DFT results

Within r2SCAN, K1 O4 Y1 Zr1 (space group No. 59) is found to have a mass density of 3.81 g/cm3, an energy relative to competing phases of 74 meV per atom and an E_coh of 6.44 eV/atom.